At the PBEsol+DMFT level, IrCu2O5 in C2/c, no. 15 shows a maximum dynamically screened moment of a d shell in the paramagnetic state of 0.346 Bohr magnetons and a maximum equal-time d-shell moment of 0.923 Bohr magnetons.
At the PBEsol+DMFT level, Mn2CoNi5 in P4/mmm, no. 123 shows a maximum dynamically screened moment of a d shell in the paramagnetic state of 3.450 Bohr magnetons and a maximum equal-time d-shell moment of 3.627 Bohr magnetons.
According to PBEsol+DMFT, the (10-10) surface of TiNb2C in P63/mmc (5.3 Å film) has a maximum dynamically screened moment of a d shell in the paramagnetic state of 0.738 Bohr magnetons, a maximum equal-time d-shell moment of 1.820 Bohr magnetons and a quasiparticle mass renormalization of 1.355.
At the PBEsol+DMFT level, the (100) surface of MnNi3 in I4/mmm (3.5 Å film) (remark: not the ground state) shows a maximum dynamically screened moment of a d shell in the paramagnetic state of 3.961 Bohr magnetons and a maximum equal-time d-shell moment of 4.036 Bohr magnetons.
At the PBEsol+DMFT level, a neutral Au vacancy (V(Au)) (site 2 of 2) in CrAu3 in I4/mmm, no. 139 (32-atom cell) shows a maximum dynamically screened moment of a d shell in the paramagnetic state of 4.506 Bohr magnetons and a maximum equal-time d-shell moment of 4.566 Bohr magnetons.
According to PBEsol+DMFT, a neutral P vacancy in MgMnVP2O8F2 in P-1 (30-atom cell) has a maximum dynamically screened moment of a d shell in the paramagnetic state of 3.795 Bohr magnetons and a maximum equal-time d-shell moment of 3.906 Bohr magnetons.
At the PBEsol+DMFT level, A15 Nb3Au shows a maximum dynamically screened moment of a d shell in the paramagnetic state of 0.221 Bohr magnetons and a maximum equal-time d-shell moment of 1.759 Bohr magnetons.
According to PBEsol+DMFT, a KCuFCl2(100) slab in I4/mcm, no. 140 (3.5 Å film) has a maximum dynamically screened moment of a d shell in the paramagnetic state of 0.874 Bohr magnetons and a maximum equal-time d-shell moment of 0.945 Bohr magnetons.